argutite (germanium(IV) oxide), oxygen vacancy, charge +1, spin 1/2, about C2v symmetry, nucleus: O with 3 Ge at 1.86 to 1.95 Å, 1.86 Å from the atom with the most spin / DD-PBE0 on HSE06 geometries (remark: this charge is never the stable one) / isotropic ¹⁷O hyperfine constant A_iso -146 MHz / oxygen-17 anisotropic hyperfine constant b, defined by A∥ = a + 2b -14.6 MHz / CQ(¹⁷O) 9.08 MHz / ∫(ρ↑ − ρ↓) dV over the atom's Voronoi cell 0.098 electrons
monoclinic hafnium(IV) oxide (P2_1/c), niobium substituting for hafnium, charge -1, spin 1, about C1 symmetry, nucleus: O with 3 Hf at 2.13 to 2.21 Å and 1 Nb at 2.22 Å, 2.22 Å from the atom with the most spin / DD-PBE0 on HSE06 geometries / isotropic ¹⁷O hyperfine constant A_iso 1.43 MHz / oxygen-17 anisotropic hyperfine constant b, defined by A∥ = a + 2b -1.66 MHz / CQ(¹⁷O) -0.77 MHz / ∫(ρ↑ − ρ↓) dV over the atom's Voronoi cell 0.063 electrons
α-quartz SiO2 (P3221), Re on Si's site, charge -1, spin 2, about C2 symmetry, nucleus: O with 2 Si at 1.59 to 1.62 Å, 3.55 Å from the atom with the most spin, mean of 2 alike / DD-PBE0 on HSE06 geometries (remark: the ground state is unsure) / isotropic ¹⁷O hyperfine constant A_iso -0.49 MHz / oxygen-17 anisotropic hyperfine constant b, defined by A∥ = a + 2b -0.23 MHz / CQ(¹⁷O) -5.85 MHz / ∫(ρ↑ − ρ↓) dV over the atom's Voronoi cell 0.005 electrons
monoclinic hafnium zirconate (Pc), gallium substituting for hafnium, polar orthorhombic phase, Hf and Zr in alternate (001) planes, charge +1, spin 1, about C1 symmetry, nucleus: O with 1 Ga at 1.95 Å and 2 Zr at 2.05 to 2.20 Å, 2.73 Å from the atom with the most spin / PBEsol on HSE06 geometries (remark: a lower, rearranged state exists) / isotropic ¹⁷O hyperfine constant A_iso -1.68 MHz / oxygen-17 anisotropic hyperfine constant b, defined by A∥ = a + 2b -5.55 MHz / CQ(¹⁷O) -2.92 MHz / ∫(ρ↑ − ρ↓) dV over the atom's Voronoi cell 0.074 electrons
monoclinic gallium sesquioxide, oxygen vacancy next to magnesium substituting for gallium, charge 0, spin 1/2, on the O site with 3 Ga at a mean 1.91 Å and the Ga site with 6 O at a mean 2.00 Å, about C1 symmetry, nucleus: O with 3 Ga at 1.88 to 2.04 Å and 1 Mg at 2.11 Å, 4.26 Å from the atom with the most spin / hybrid DFT (HSE06) (remark: this charge is never the stable one) / isotropic ¹⁷O hyperfine constant A_iso -15.3 MHz / oxygen-17 anisotropic hyperfine constant b, defined by A∥ = a + 2b -1.60 MHz / CQ(¹⁷O) -3.64 MHz / electric field gradient asymmetry parameter 0.79 / ∫(ρ↑ − ρ↓) dV over the atom's Voronoi cell 0.012 electrons / s-projected spin magnetization within the atom's PAW sphere 0.002 electrons
anatase TiO2 (I41/amd), Fe on Ti's site, charge 0, spin 2, about D2d symmetry, nucleus: O with 3 Ti at 1.93 to 1.98 Å, 3.85 Å from the atom with the most spin, mean of 8 alike / PBEsol on HSE06 geometries / isotropic ¹⁷O hyperfine constant A_iso -0.18 MHz / oxygen-17 anisotropic hyperfine constant b, defined by A∥ = a + 2b -0.30 MHz / CQ(¹⁷O) -0.92 MHz / ∫(ρ↑ − ρ↓) dV over the atom's Voronoi cell 0.005 electrons
zincite (zinc monoxide), copper substituting for zinc, charge +1, spin 1, about C1 symmetry, nucleus: O with 1 Cu at 1.91 Å and 3 Zn at 1.99 to 2.02 Å, 1.91 Å from the atom with the most spin / hybrid DFT (HSE06) / isotropic ¹⁷O hyperfine constant A_iso -6.72 MHz / oxygen-17 anisotropic hyperfine constant b, defined by A∥ = a + 2b 5.20 MHz / ∫(ρ↑ − ρ↓) dV over the atom's Voronoi cell 0.117 electrons / s-projected spin magnetization within the atom's PAW sphere 0.003 electrons / p-orbital spin population in the atom's PAW sphere 0.106 electrons
α-aluminum(III) oxide, antimony substituting for aluminum, charge +1, spin 1/2, about C3 symmetry, nucleus: O with 4 Al at 1.84 to 2.00 Å, 4.2 Å from the atom with the most spin, mean of 3 alike / r²SCAN on HSE06 geometries (remark: this charge is never the stable one; in a test radical the isotropic part was over 25% off the all-electron value) / isotropic ¹⁷O hyperfine constant A_iso -6.82 MHz / oxygen-17 anisotropic hyperfine constant b, defined by A∥ = a + 2b -1.35 MHz
beta-trisilicon tetranitride (P6_3/m), oxygen substituting for nitrogen next to carbon substituting for silicon, charge 0, spin 1/2, on the N site with 3 Si at a mean 1.73 Å, about Cs symmetry, nucleus: O with 2 Si at 1.64 Å, part of the defect, 2.79 Å from the atom with the most spin / r²SCAN on HSE06 geometries (remark: in a test radical the isotropic part was over 25% off the all-electron value) / isotropic ¹⁷O hyperfine constant A_iso 0.17 MHz / oxygen-17 anisotropic hyperfine constant b, defined by A∥ = a + 2b -0.41 MHz
cassiterite (tin(IV) oxide), hydrogen at an interstitial site next to a tin vacancy, charge -2, spin 1/2, about C1 symmetry, nucleus: O with 2 Sn at 2.07 to 2.10 Å, with the most spin / DD-PBE0 on HSE06 geometries / isotropic ¹⁷O hyperfine constant A_iso -49.8 MHz / oxygen-17 anisotropic hyperfine constant b, defined by A∥ = a + 2b -134 MHz / CQ(¹⁷O) -14.3 MHz / ∫(ρ↑ − ρ↓) dV over the atom's Voronoi cell 0.914 electrons
monoclinic ZrO2 (P21/c), interstitial F next to interstitial H, charge +1, spin 1/2, about C1 symmetry, nucleus: O with 3 Zr at 2.07 to 2.18 Å and 1 O at 2.25 Å, 2.25 Å from the atom with the most spin / hybrid DFT (HSE06) / isotropic ¹⁷O hyperfine constant A_iso -50.5 MHz / oxygen-17 anisotropic hyperfine constant b, defined by A∥ = a + 2b -32.8 MHz / CQ(¹⁷O) -2.86 MHz / electric field gradient asymmetry parameter 0.58 / ∫(ρ↑ − ρ↓) dV over the atom's Voronoi cell 0.195 electrons / s-projected spin magnetization within the atom's PAW sphere 0.007 electrons
sinoite (disilicon dinitride oxide), copper substituting for silicon, charge 0, spin 3/2, about C1 symmetry, nucleus: O with 1 Si at 1.60 Å and 1 Cu at 1.81 Å, 1.81 Å from the atom with the most spin / DD-PBE0 on HSE06 geometries / isotropic ¹⁷O hyperfine constant A_iso -18.6 MHz / oxygen-17 anisotropic hyperfine constant b, defined by A∥ = a + 2b 4.66 MHz / CQ(¹⁷O) -3.97 MHz / ∫(ρ↑ − ρ↓) dV over the atom's Voronoi cell 0.148 electrons